Computed values

Crystal, Symmetry, Functional, E_f [eV atom⁻¹]
ThAl₄C₄, "P4/n, no. 85", r2SCAN meta-GGA, -0.34
CuNbN₂, "R-3m, no. 166", r2SCAN meta-GGA, -0.58
La₄Cu₂Te₃, "C2/m, no. 12", r2SCAN meta-GGA, -1.27
MgAl₄GeN₆, "Pmn2₁, no. 31", r2SCAN meta-GGA, -1.32
La₄W₆O₂₃F, "P-1, no. 2", HSE06 hybrid DFT, -2.70
Cs4K3Mg6F19, I4/mmm, r2SCAN+rVV10, -3.54
Y₆Pd₁₆In₇, "Fm-3m, no. 225", r2SCAN meta-GGA, -0.79
CsPb, "I4₁/acd, no. 142", r2SCAN+rVV10, -0.40
Ba₁₂Ga₃AlTe₂O₂₄, "Amm2, no. 38", r2SCAN+rVV10, -2.67
NaMg2Al2SbTe4, Cm, r2SCAN+rVV10, -0.73
Ta4Fe3, P6/mmm, r2SCAN meta-GGA, -0.07
Ba₆Ca₂La₆AgW₆O₃₆, "P-1, no. 2", r2SCAN+U+rVV10, -3.04
Cu4S3, P-3m1, r2SCAN meta-GGA, -0.26
TmRh₂P₂, "I4/mmm, no. 139", r2SCAN meta-GGA, -1.18
LiPrCo₂₆Ni₁₄Al₄B₁₂, "R3m, no. 160", r2SCAN meta-GGA, -0.24
LuHfTaN₄, "P2₁/c, no. 14", r2SCAN meta-GGA, -1.73